First-principles data

DD-PBE0 on HSE06 geometries predicts that the oxygen vacancy in bixbyite In2O3 (Ia-3) (charge +1, spin 1/2, about C1 symmetry, nucleus: In with 6 O at 2.12 to 2.23 Å, 6.75 Å from the atom with the most spin) (remark: probably depends on the cell's size) has a quadrupole coupling eQVzz/h of ¹¹⁵In of -110 MHz and a net spin on the atom (in its Voronoi cell) of 0.007 electrons. DD-PBE0 on HSE06 geometries predicts that antimony at the gallium position in monoclinic InGaZnO4 (P2/m) (Ga and Zn ordered in rows, charge +1, spin 1/2, about Cs symmetry, nucleus: In with 6 O at 2.15 to 2.27 Å, 3.78 Å from the atom with the most spin) (remark: this charge is never the stable one) has a quadrupole coupling eQVzz/h of ¹¹⁵In of 210 MHz and a net spin on the atom (in its Voronoi cell) of 0.004 electrons.